Computed values

At the GGA-PBEsol level, KBr₂ (space group C2/m, No. 12) shows an a-axis lattice constant of 8.776 Å, a unit cell dimension b of 4.902 Å, a unit-cell edge length c of 11.97 Å, a ρ_calc of 2.716 g/cm3, a ⟨d_NN⟩ of 2.900 Å and a conventional-cell β of 109.2 °.